Calculated properties

Calculations on Re_Ru at the (10-11) CTB in ruthenium metal (Ru) in P6<sub>3</sub>/mmc with RPBE on r2SCAN geometries (remark: not checked against measurements; the reference site may not be converged) yield a ΔE<sub>seg</sub> (smaller-volume site in the fault plane, negative = segregation favored) of 0.046 eV and a segregation energy at the lowest-energy site near the fault (negative = bound) of -0.038 eV. Calculations on Sn on Si's site at the double Shockley stacking fault (6,2) on (0001) in SiC in P63mc (4H polytype, Zhdanov numbers counted towards the Si face, charge 0) with HSE06 on r2SCAN geometries (VASP) (remark: not checked against measurements) yield a segregation energy at the site closest to the fault plane (relative to the bulk hexagonal site, negative if bound) of 0.040 eV and a minimum segregation energy near the stacking fault (bulk h-site reference, negative for binding) of 0.040 eV.